- RuSi2 in Cmce: DFT (r2SCAN) me* (DOS) 1.5 m0, effective density of states at the conduction band edge at 300 K 4.7e+19 cm⁻³, energy of the next conduction band above the lowest one 0.00 eV, hole eff. mass 0.20 m0, valence-band density-of-states effective mass 0.19 m0, effective density of states at the valence band edge at 300 K 2.1e+18 cm⁻³
- orthorhombic V₅Co in Cmmm: DFT (r2SCAN) V 3d electron count per atom (filled states) 4.0, DOS-weighted average of E − EF over occupied V 3d states -1.56 eV, Co 3d electron count per atom (filled states) 7.8, DOS-weighted average of E − EF over occupied Co 3d states -2.56 eV